TaNbO₅ (No. 5), H substituting for O (H_O) (site 1 of 6), 1 in 20 by r2SCAN+D3(BJ) → net spin moment of the cell 0.998 μB
Rb₂MgZn₂Se₄ (No. 12), Cu substituting for Mg (Cu_Mg), 1 in 4 by DFT-PBEsol → net spin moment of the cell 1 μB, largest spin moment on one atom 0.310 μB
Na₃Ca₂TaO₆ (No. 70), Cl substituting for O (Cl_O) (site 1 of 2), 1 in 12 by HLE17 → net spin moment of the cell 0.994 μB
NaLi2AsO4 (Pmn21), Cl substituting for O (site 2 of 3), 1 in 16 by OFR2 → net spin moment of the cell 1 μB, largest spin moment on one atom 0.252 μB
Ca4O3F2 (C2/m), Cl substituting for O (6-fold site), 1 in 9 by mTASK → net spin moment of the cell 1 μB, largest spin moment on one atom 0.066 μB
Sc2InN3 (P2/m), Hg substituting for In, 1 in 4 by DFT-PBEsol → net spin moment of the cell 0.968 μB, largest spin moment on one atom 0.161 μB
namansilite (NaMnSi₂O₆), neutral vacancy on the O sublattice (V_O) (site 1 of 3), 40-atom cell by DFT-r2SCAN → net spin moment of the cell 16 μB, largest spin moment on one atom 3.878 μB
Mg₂CrAl₃S₈ (No. 166), neutral vacancy on the Mg sublattice (V_Mg), 28-atom cell by TM → net spin moment of the cell 4 μB, largest spin moment on one atom 2.850 μB
HgZn₃O₄ (No. 31), Au substituting for Hg (Au_Hg), 1 in 4 by DFT-r2SCAN → net spin moment of the cell 1 μB, largest spin moment on one atom 0.286 μB
cristobalite-like GeSe₂ (No. 122), Zn substituting for Ge (Zn_Ge), 10% Zn by DFT-r2SCAN (remark: doubtful: the moment doesn't fit the electron count, so bands are partly filled on this k-mesh) → net spin moment of the cell 1.313 μB, largest spin moment on one atom 0.128 μB
Cd₂GeSiP₄ (No. 82), Sn substituting for P (Sn_P), 1 in 20 by DFT-r2SCAN → net spin moment of the cell 1 μB, largest spin moment on one atom 0.177 μB
rock-salt NaCl (Fm-3m), neutral Cl interstitial, 32-atom cell by DFT (LDA) → net spin moment of the cell 1 μB, largest spin moment on one atom 0.449 μB
HfS₃ (No. 11), Rh substituting for Hf (Rh_Hf), 1 in 8 by TASK → net spin moment of the cell 1.003 μB, largest spin moment on one atom 0.177 μB
Gd₃YO₆ (No. 148), Ti substituting for Y (Ti_Y) (site 2 of 2), 1 in 4 by DFT-PBEsol → net spin moment of the cell 83 μB, largest spin moment on one atom 6.823 μB
P₂S₅ (No. 15), Cl substituting for S (Cl_S) (site 2 of 3), 1 in 40 by r2SCAN+D3(BJ) → net spin moment of the cell 1 μB, largest spin moment on one atom 0.165 μB
Ca₂VO₃ (No. 71), neutral vacancy on the O sublattice (v_O) (site 2 of 2), 36-atom cell by r2SCAN+D3(BJ) → net spin moment of the cell 0.000 μB, largest spin moment on one atom 2.377 μB
Na₂Li₂SrP₂ (No. 166), neutral vacancy on the P sublattice (V_P), 49-atom cell by DFT-HSE06 (remark: doubtful) → net spin moment of the cell 1 μB
stannite Cu₂FeSnS₄, Mn substituting for Cu (Mn_Cu), 1 in 8 by DFT-r2SCAN (remark: not the ground state) → net spin moment of the cell 20.04 μB, largest spin moment on one atom 4.317 μB
Ca₂Ga₂O₅ (No. 46), Co substituting for Ga (Co_Ga) (4-fold site), 25% Co by PBEsol+SOC → net spin moment of the cell 3.995 μB, largest spin moment on one atom 2.758 μB, largest orbital moment on one atom, in size 0.139 μB
NaICl₂ (No. 166), neutral I-on-Na antisite defect (I_Na), 28-atom cell by DD-r2SCANH → net spin moment of the cell 2 μB, largest spin moment on one atom 1.090 μB
CsSnF₂Br (No. 8), neutral vacancy on the F sublattice (V_F), 35-atom cell by AM05 → net spin moment of the cell 1 μB, largest spin moment on one atom 0.680 μB
Ni5SiSe2, neutral Ni-on-Se antisite in a sheet, 32-atom cell by DFT-r2SCAN (remark: doubtful: the moment doesn't fit the electron count, so bands are partly filled on this k-mesh) → net spin moment of the cell 5.207 μB, largest spin moment on one atom 1.013 μB
Li₂HfTeO₆ (No. 146), neutral vacancy on the Hf sublattice (V_Hf), 70-atom cell by r2SCAN+D3(BJ) → net spin moment of the cell 4 μB, largest spin moment on one atom 0.741 μB
Fe₃O₄ (No. 141), P substituting for O (P_O), 1 in 16 by HISS → net spin moment of the cell 47 μB, largest spin moment on one atom 4.246 μB